Computed values

Formula	Symmetry	Case	Theory	Remark	Result
WV2	Fd-3m	-	HSE06	-	electronic density of states near the Fermi level (within about 0.4 eV) 0.414 states/eV per atom
Be2MgP2	P-3m1	-	SevenNet-0+D3(BJ) (machine-learned potential)	-	formation energy per atom -0.51 eV per atom
PdK2SSe	Cm	-	mBEEF	doubtful: it includes the strain energy of another functional's geometry	formation energy per atom -1.06 eV per atom
AlB3P3As	Pm	neutral boron monovacancy (V_B) (next to 4 P), 32-atom cell, from the pure elements	HSE06	doubtful: it includes the strain energy of another functional's geometry	energy of formation 3.15 eV
Cu4RhTa	F-43m	-	optB86b-vdW	-	electronic density of states near the Fermi level (within about 0.4 eV) 0.412 states/eV per atom
Al2InP2As(10-10)	P6_3mc	6.9 Å film	HISS	-	calculated band-gap energy 1.89 eV
RuPdAs	F-43m	-	r2SCAN	-	electronic density of states near the Fermi level (within about 0.4 eV) 0.480 states/eV per atom
SnPd4Sc2Mg(11-20)	R-3m	4.6 Å film	HISS	-	calculated band-gap energy 0.00 eV